{"compound": "SrMg2PtPb", "space_group": "#42", "method": "AM05", "density of states N(E) averaged over approximately EF ± 0.4 eV [states/eV per atom]": 0.569}
{"compound": "cubic perovskite CsYbCl3", "space_group": "Pm-3m", "system": "+2.4% uniaxial strain along [110], other dimensions held", "method": "LDA", "calculated band gap [eV]": 0.63}
{"compound": "CrIr2Zn", "space_group": "#65", "method": "LAK", "density of states N(E) averaged over approximately EF ± 0.4 eV [states/eV per atom]": 0.673}
{"compound": "BaInGa3", "space_group": "#119", "system": "+2% biaxial strain in the (001) plane", "method": "PBEsol", "density of states N(E) averaged over approximately EF ± 0.2 eV [states/eV per atom]": 0.283, "E_strained − E_unstrained [meV atom⁻¹]": 4.027, "mean in-plane stress (negative in compression) [GPa]": 1.365}
{"compound": "LiSr2CuBi2", "space_group": "#187", "method": "HSE06", "me* [m_0]": 0.04}
{"compound": "Ag3Cu2", "space_group": "C2/m", "method": "rev-vdW-DF2", "remark": "doubtful: it includes the strain energy of another functional's geometry", "formation energy from the elements [eV/atom]": 0.10}
{"compound": "AgMnInS3", "space_group": "#1", "method": "PBEsol", "me* [m_0]": 0.20}
{"compound": "Ag2CO3", "space_group": "#11", "system": "+0.75% biaxial strain in the (010) plane", "method": "HSE06", "remark": "without LO-TO splitting", "highest optical phonon frequency at Γ [1/cm]": 1559}
{"compound": "CdZrSeO6", "space_group": "#149", "method": "HLE16", "remark": "doubtful", "harmonic mean of the directional hole effective masses [m_0]": 3.795}
{"compound": "Ba2SrO3", "space_group": "#63", "method": "rigid-ion Morse (force field)", "arithmetic mean of the Voigt and Reuss shear moduli [GPa]": 29.27, "aggregate Young's modulus Y (VRH) [GPa]": 75.46, "highest zone-center phonon frequency of the computed cell [1/cm]": 486.1, "energy relative to the composition-weighted average of BaO and SrO in their P63/mmc forms [meV atom⁻¹]": 14.65, "Poisson's ratio from the Hill-averaged bulk and shear moduli": 0.289, "longitudinal acoustic velocity (polycrystalline average) [km/s]": 4.129}
{"compound": "H2AlI5", "space_group": "P1", "method": "rVV10", "harmonic mean of the directional hole effective masses [m_0]": 0.831, "arithmetic mean of the Voigt and Reuss shear moduli [GPa]": 5.98, "aggregate Young's modulus Y (VRH) [GPa]": 14.89, "Poisson's ratio from the Hill-averaged bulk and shear moduli": 0.244}
{"compound": "CuAl2AsS2", "space_group": "#119", "method": "HSE06", "formation energy from the elements [eV/atom]": -0.83}
{"compound": "Nb11Os", "space_group": "#71", "method": "HISS", "mean atomic volume [Å^3/atom]": 17.4}
{"compound": "HgGa4P4S", "space_group": "#160", "method": "r²SCAN+SOC", "remark": "doubtful: it includes the strain energy of another functional's geometry", "formation energy from the elements [eV/atom]": -0.48}
{"compound": "HfTaN", "space_group": "#65", "method": "PET-OMAD-S (machine-learned potential)", "formation energy from the elements [eV/atom]": -1.19}
{"compound": "SrRhCl6", "space_group": "#166", "method": "r²SCAN", "remark": "doubtful: it relaxed to a cell whose proportions differ from the given one's by over 8%; without LO-TO splitting", "highest optical phonon frequency at Γ [1/cm]": 353}